Computed values

GaInO₄Zn [P2/m, No. 10], nitrogen–vacancy complex (NO–VO), with its cations ordered, on the O site with 2 Ga + 2 Zn neighbours at a mean 2.03 Å and the O site with 3 In + 1 Zn neighbours at a mean 2.12 Å, net spin 1 μB at charge +2 and 0 μB at charge +1, in a metastable form at charge +1
functional: DFT-HSE06
remark: the pair isn't bound at some charges; such values missed their lab check
reorganization energy in charge state +2, from the optimized geometry of charge state +1: 1.09 eV
Huang–Rhys factor for lattice relaxation after the charge-state change +1 → +2, evaluated in charge state +2: 44
effective vibrational energy ħΩ of the charge +2 state along the +2/+1 configuration coordinate: 20 meV
reorganization energy in charge state +1, from the optimized geometry of charge state +2: 1.08 eV
Huang–Rhys factor for lattice relaxation after the charge-state change +2 → +1, evaluated in charge state +1: 41
effective vibrational energy ħΩ of the charge +1 state along the +2/+1 configuration coordinate: 22 meV

monoclinic HfO2 [P21/c], Rh on Hf's site, net spin 0 μB at charge -3 and 1 μB at charge -4, in a metastable form at charge -3
functional: HISS
remark: a lower electronic state was found; one charge is never the lowest (negative U); such values missed their lab check
reorganization energy in charge state -3, from the optimized geometry of charge state -4: 1.46 eV
Huang–Rhys factor for lattice relaxation after the charge-state change -4 → -3, evaluated in charge state -3: 41
effective vibrational energy ħΩ of the charge -3 state along the -3/-4 configuration coordinate: 31 meV
reorganization energy in charge state -4, from the optimized geometry of charge state -3: 1.60 eV
Huang–Rhys factor for lattice relaxation after the charge-state change -3 → -4, evaluated in charge state -4: 52
effective vibrational energy ħΩ of the charge -4 state along the -3/-4 configuration coordinate: 27 meV